[rev-vdW-DF2] Mo3WTe8 in Imm2, +2% biaxial strain in the (010) plane: hole effective mass (harmonic mean over directions) = 1.258 m₀, elastic strain energy = 8.983 meV per atom, mean biaxial stress (tension positive) = 2.820 GPa
[MS2] Bi₂ScSbTe₆, sheet: hole effective mass (harmonic mean over directions) = 0.833 m₀
[DFT-PBEsol] trigonal In₃AlGa₂P₆ in P31m, trigonal, +1% biaxial strain in the (0001) plane: hole effective mass (harmonic mean over directions) = 0.227 m₀, elastic strain energy = 2.256 meV per atom, mean biaxial stress (tension positive) = 1.551 GPa
[DFT (r2SCAN)] monoclinic ZrSi₃O₈ in C2/m, monoclinic: hole effective mass (harmonic mean over directions) = 1.583 m₀